DFT results

Q: What does r²SCAN+rVV10 give for ordered GeI1.25Br0.75 (Cm)?
A: The volume is 33 Å³ per atom.

Task: estimate the TM result for Au2MgSi2Sr (P-3m1).
Answer: volume 20 Å³ per atom

Q: What does PBEsol give for As2GeSb (Cm)?
A: The volume is 23 Å³ per atom.

Q: What does PBEsol give for In2OSc2 (R-3m)?
A: The volume is 18 Å³ per atom.

Q: What does r²SCAN give for MgSe3Zn2 (P-3m1)?
A: The volume is 19 Å³ per atom.

Task: estimate the SevenNet-0 (machine-learned potential) result for AlCdGaSSe3 (P1) ((001)-plane biaxial strain: +2%).
Answer: volume 27 Å³ per atom

Q: What does HSE12s give for ordered Mg0.75Zn0.25Pt (I4/mmm)?
A: The volume is 15 Å³ per atom.

Task: estimate the rMS-RPBEl result for AlCTa2 MAX phase (P63/mmc).
Answer: volume 14 Å³ per atom